Simulation summary

[hybrid DFT (HSE06)] theta-Al2O3 (C2/m), F on O's site next to a vacancy of Al, in its lowest form at each charge (remark: the supercell may bias an open shell's anisotropy; not checked against measurements): lowest principal elastic dipole moment at charge 0 (positive sign: defect expands the lattice) = -10.8 eV, median of the three elastic dipole tensor eigenvalues for the defect with charge 0 (positive when the crystal tends to expand) = 1.0 eV, largest eigenvalue of the defect force-dipole tensor at charge 0 (positive when the defect expands the lattice) = 4.8 eV
[DFT (r2SCAN)] 4H-SiC, B_C–V_C, most stable geometry for each charge state (remark: not checked against measurements): P_min (q = +1, EF at VBM), lowest principal value of the elastic dipole tensor Pij (P > 0 for expansion) = 4.5 eV, intermediate principal value of the elastic dipole tensor (positive = expansive) for charge state +1, Fermi level at the VBM = 5.5 eV, largest eigenvalue of the defect force-dipole tensor at charge +1, with the Fermi level at the valence band edge (positive when the defect expands the lattice) = 9.1 eV
[DD-r2SCAN] hafnon (HfSiO4), point defect N_O, most stable geometry for each charge state (remark: not checked against measurements): P_min (q = -1, EF at VBM), lowest principal value of the elastic dipole tensor Pij (P > 0 for expansion) = 3.6 eV, intermediate principal value of the elastic dipole tensor (positive = expansive) for charge state -1, Fermi level at the VBM = 4.3 eV, largest eigenvalue of the defect force-dipole tensor at charge -1, with the Fermi level at the valence band edge (positive when the defect expands the lattice) = 7.7 eV
[HSEsol] α-quartz SiO2, point defect Zn_Si, most stable geometry for each charge state (remark: depends on the cell's size; not checked against measurements): lowest principal elastic dipole moment at charge 0 (positive sign: defect expands the lattice) = -10.2 eV, median of the three elastic dipole tensor eigenvalues for the defect with charge 0 (positive when the crystal tends to expand) = 7.3 eV, largest eigenvalue of the defect force-dipole tensor at charge 0 (positive when the defect expands the lattice) = 16.3 eV
[hybrid DFT (HSE06)] c-In2O3, Hf_In–V_In, at the energy minimum of the migration path (remark: not checked against measurements): P_min (q = -2, EF at VBM), lowest principal value of the elastic dipole tensor Pij (P > 0 for expansion) = 3.1 eV, intermediate principal value of the elastic dipole tensor (positive = expansive) for charge state -2, Fermi level at the VBM = 4.7 eV, largest eigenvalue of the defect force-dipole tensor at charge -2, with the Fermi level at the valence band edge (positive when the defect expands the lattice) = 8.9 eV
[DFT (PBEsol)] beta-Si3N4 (P63/m), interstitial Pd, in the lowest form on its migration path (remark: not checked against measurements): lowest principal elastic dipole moment at charge 0 (positive sign: defect expands the lattice) = 2.9 eV, median of the three elastic dipole tensor eigenvalues for the defect with charge 0 (positive when the crystal tends to expand) = 2.9 eV, largest eigenvalue of the defect force-dipole tensor at charge 0 (positive when the defect expands the lattice) = 6.3 eV
[DFT (r2SCAN)] InGaZnO4 (P2/m), point defect Ga_i, ordered cations, ground-state configuration in each charge state (remark: the same atoms are lower as another defect; not checked against measurements): P_min (q = +3, EF at VBM), lowest principal value of the elastic dipole tensor Pij (P > 0 for expansion) = 9.4 eV, intermediate principal value of the elastic dipole tensor (positive = expansive) for charge state +3, Fermi level at the VBM = 16.4 eV, largest eigenvalue of the defect force-dipole tensor at charge +3, with the Fermi level at the valence band edge (positive when the defect expands the lattice) = 40.8 eV
[hybrid DFT (HSE06)] GaN, point defect Mn_Ga, most stable geometry for each charge state (remark: not checked against measurements): P_min (q = -1, EF at VBM), lowest principal value of the elastic dipole tensor Pij (P > 0 for expansion) = 4.8 eV, intermediate principal value of the elastic dipole tensor (positive = expansive) for charge state -1, Fermi level at the VBM = 4.8 eV, largest eigenvalue of the defect force-dipole tensor at charge -1, with the Fermi level at the valence band edge (positive when the defect expands the lattice) = 6.8 eV
[DFT (r2SCAN)] MnP-type NiSi, point defect Mn_Ni (remark: not checked against measurements): lowest principal value of the force dipole tensor (positive when it dilates the crystal) = -0.3 eV, middle principal value of the elastic dipole tensor Pij (positive = expands the crystal) = 1.1 eV, largest principal value of the elastic dipole tensor (positive for lattice expansion) = 3.9 eV
[DFT (r2SCAN)] A-type La2O3, point defect Sb_La, most stable geometry for each charge state (remark: not checked against measurements): lowest principal elastic dipole moment at charge 0 (positive sign: defect expands the lattice) = -2.0 eV, median of the three elastic dipole tensor eigenvalues for the defect with charge 0 (positive when the crystal tends to expand) = -2.0 eV, largest eigenvalue of the defect force-dipole tensor at charge 0 (positive when the defect expands the lattice) = -0.1 eV
[DFT (r2SCAN)] theta-TaN, point defect Si_Ta (remark: a doubtful electronic state; not checked against measurements): lowest principal value of the force dipole tensor (positive when it dilates the crystal) = -6.9 eV, middle principal value of the elastic dipole tensor Pij (positive = expands the crystal) = -6.9 eV, largest principal value of the elastic dipole tensor (positive for lattice expansion) = 5.7 eV
[HSEsol] monoclinic HfO2 (P21/c), Sn on Hf's site, in its lowest form at each charge (remark: not checked against measurements): P_min (q = -2, EF at VBM), lowest principal value of the elastic dipole tensor Pij (P > 0 for expansion) = 16.7 eV, intermediate principal value of the elastic dipole tensor (positive = expansive) for charge state -2, Fermi level at the VBM = 17.8 eV, largest eigenvalue of the defect force-dipole tensor at charge -2, with the Fermi level at the valence band edge (positive when the defect expands the lattice) = 27.1 eV